Simulation summary

We ran r2SCAN meta-GGA on FeCo14Ga (Cmmm) and found that its gallium 4p occupation number per atom is 2.9 and its mean energy of the filled gallium 4p states measured from the Fermi level is -4.51 eV.
We ran r2SCAN meta-GGA on YRhIn (P-62m) and found that its yttrium 4d occupation number per atom is 2.0, its mean energy of the filled yttrium 4d states measured from the Fermi level is -2.31 eV, its rhodium 4d occupation number per atom is 8.5, its mean energy of the filled rhodium 4d states measured from the Fermi level is -2.22 eV, its indium 5s occupation number per atom is 1.1 and its mean energy of the filled indium 5s states measured from the Fermi level is -5.99 eV.
When Pt5Cu2Sn (Pbam, no. 55) is calculated with r2SCAN meta-GGA, the tin 5p occupation number per atom is 2.7 and the mean energy of the filled tin 5p states measured from the Fermi level is -4.94 eV.
When Li2PbSnCl8 (P-1, no. 2) is calculated with r2SCAN+rVV10, the lead 6s occupation number per atom is 2.0, the lead 6s band centre (filled states only, valence band top at zero) is -5.87 eV, the lead 6p occupation number per atom is 1.2, the tin 5s occupation number per atom is 1.1, the tin 5s band centre (filled states only, valence band top at zero) is -8.31 eV and the tin 5p occupation number per atom is 1.8.
When indium orthophosphate (Pnma, no. 62) is calculated with r2SCAN meta-GGA, the oxygen 2p occupation number per atom is 5.0 and the oxygen 2p band centre (filled states only, valence band top at zero) is -2.62 eV.
We ran r2SCAN meta-GGA on BaRh2Ge2 (Fddd) and found that its germanium 4p occupation number per atom is 2.9 and its mean energy of the filled germanium 4p states measured from the Fermi level is -3.41 eV.
When Zr2TiAgC (P4/mmm) is calculated with r2SCAN meta-GGA, the carbon 2p occupation number per atom is 3.4 and the mean energy of the filled carbon 2p states measured from the Fermi level is -3.33 eV.
When Y3Au4Si4 (Immm, no. 71) is calculated with r2SCAN meta-GGA, the yttrium 4d occupation number per atom is 2.1, the mean energy of the filled yttrium 4d states measured from the Fermi level is -2.60 eV, the gold 5d occupation number per atom is 9.5, the mean energy of the filled gold 5d states measured from the Fermi level is -5.71 eV, the silicon 3p occupation number per atom is 3.2 and the mean energy of the filled silicon 3p states measured from the Fermi level is -3.54 eV.
We ran r2SCAN meta-GGA on Cs2KAgF6 (Fm-3m, no. 225) and found that its fluorine 2p occupation number per atom is 5.7 and its fluorine 2p band centre (filled states only, valence band top at zero) is -2.08 eV.
When LaTi6O12 (Cm, no. 8) is calculated with r2SCAN+U, the lanthanum 5d occupation number per atom is 1.0, the lanthanum 5d band centre (filled states only, valence band top at zero) is -5.48 eV, the lanthanum 4f occupation number per atom is 0.2, the lanthanum 4f band centre (filled states only, valence band top at zero) is -4.45 eV, the titanium 3d occupation number per atom is 2.0 and the titanium 3d band centre (filled states only, valence band top at zero) is -4.87 eV.
When AcMg3P3 (R-3) is calculated with r2SCAN+rVV10, the actinium 6d occupation number per atom is 2.0, the actinium 5f occupation number per atom is 0.5, the actinium 5f band centre (filled states only, valence band top at zero) is -2.26 eV, the phosphorus 3p occupation number per atom is 4.6 and the phosphorus 3p band centre (filled states only, valence band top at zero) is -1.56 eV.
We ran r2SCAN meta-GGA on Tb2Fe17C3 (R-3m, no. 166) and found that its terbium 5d occupation number per atom is 2.4, its mean energy of the filled terbium 5d states measured from the Fermi level is -2.81 eV, its iron 3d occupation number per atom is 6.7, its mean energy of the filled iron 3d states measured from the Fermi level is -2.63 eV, its carbon 2p occupation number per atom is 3.4 and its mean energy of the filled carbon 2p states measured from the Fermi level is -4.50 eV.